Nd2MoO4(SeO3)2 (P-1) by r2SCAN => avg. Bader vol. (Nd) 16.2 Å^3, avg. Bader vol. (Mo) 10.5 Å^3, avg. Bader vol. (Se) 14.3 Å^3, avg. Bader vol. (O) 14.8 Å^3
BaSrZn2O2Te2 (P3m1) by HSE06 => theoretical Eg (direct) 2.96 eV, theoretical E_gap with SO coupling 2.68 eV, theoretical minimum vertical band gap in the presence of SOC 2.68 eV
Ga1 Rh4 Sb3 Sr2 (P-4m2) by r2SCAN => DOS(EF) 0.67 per eV per atom
C11H16O2 (P21) by r2SCAN+rVV10 => hole eff. mass (b direction) 12 m_e, valence-band hole effective mass at an angle of 23° to the reciprocal axis a* 17 m_e
Ir6 Mo1 Rh1 (P-6m2) by r2SCAN => colour parameter L* 84, CIE 1976 a* coordinate 0.00, CIELAB yellow-blue coordinate b* 0.00, C* (CIELAB color) 0.00
Ba1 Ga1 In1 Pd2 (P4/nmm) by r2SCAN => Ba 5d partial density of states at the Fermi level per eV per Ba atom 0.52, Pd 4d partial density of states at the Fermi level per eV per Pd atom 0.24, In 5s partial density of states at the Fermi level per eV per In atom 0.071, In 5p partial density of states at the Fermi level per eV per In atom 0.79, Ga 4s partial density of states at the Fermi level per eV per Ga atom 0.087, Ga 4p partial density of states at the Fermi level per eV per Ga atom 0.52
Cu2 In1 Sn1 (Amm2) by r2SCAN => formation energy 0.0 eV/atom
NASICON-type AgZr2(PO4)3 by HSE06 => theoretical band gap Eg 5.8 eV
Ir2 La5 Pt1 (Cmcm) by r2SCAN => n(Pt 5d) per atom summed over filled states 8.9, barycentre of the filled part of the Pt 5d band referenced to the Fermi energy -3.81 eV
In2 Sn1 Te2 (C2/m) by r2SCAN+rVV10 => volume-normalised absorption cross-section of a small spherical particle in water over 400–700 nm 11 μm²/μm³, volume-normalised absorption cross-section of a small spherical particle in water over 700–1350 nm 2.4 μm²/μm³
Cu1 P15 (P-1) by r2SCAN+rVV10 => formation energy 0.0 eV/atom
Gd1 Ni1 Zn1 (P-62m) by r2SCAN => average QTAIM charge of Gd 1.37 e, average QTAIM charge of Ni -1.03 e, average QTAIM charge of Zn -0.34 e
La3MgGa2 (P4/mmm) by r2SCAN => interband ε2 at 0.5 eV 41, interband ε2 at 0.75 eV 37, interband ε2 at 1 eV 49, interband ε2 at 1.25 eV 53, interband ε2 at 1.5 eV 31, interband ε2 at 2 eV 21
Ag1 Sr1 (Pnma) by r2SCAN => interband ε2 at 3 eV 3.5, interband ε2 at 5 eV 2.4
TmCu4Al8 (I4/mmm) by r2SCAN => volume-normalised absorption cross-section of a small spherical particle in water over 400–700 nm 8.8 μm²/μm³, volume-normalised absorption cross-section of a small spherical particle in water over 700–1350 nm 3.2 μm²/μm³
Ag4 Br2 Cl1 F2 (C2/m) by r2SCAN => Ag–F nearest-neighbor distance 2.33 angstrom, Ag–Cl nearest-neighbor distance 2.67 angstrom, Ag–Br nearest-neighbor distance 2.72 angstrom
Ca1 Mg1 Sn5 (Cmmm) by r2SCAN => theoretical E_gap with SO coupling 0.00 eV
In1 Mo4 Se8 (F-43m) by r2SCAN => μ_0M_s 0.042 T
Cu1 Si1 Yb1 (P63/mmc) by r2SCAN => net magnetic moment μ 0.0 μB per atom
SmCoSi2 (Cmcm) by r2SCAN => average QTAIM charge of Sm 1.53 e, average QTAIM charge of Co -0.89 e, average QTAIM charge of Si -0.32 e
Ca1 F1 N1 Sr1 (R3m) by r2SCAN => rigidity modulus 22.0 GPa, modulus of elasticity 59.1 GPa, Poisson's ratio σ 0.34, D_calc 3.90 g/cc, bulk modulus (K) 62.7 GPa, AU 9.5
I1 Mg1 N1 Zn1 (Pnma) by r2SCAN => average QTAIM charge of Mg 1.69 e, average QTAIM charge of Zn 0.96 e, average QTAIM charge of N -1.84 e, average QTAIM charge of I -0.82 e
Mn1 O6 Sb2 Te1 (C2/c) by HSE06 => theoretical Eg (direct) 3.25 eV, theoretical E_gap with SO coupling 3.20 eV
Ge1 Ir2 Nb2 Si1 (Pm) by r2SCAN => average electron effective mass 0.28 m_e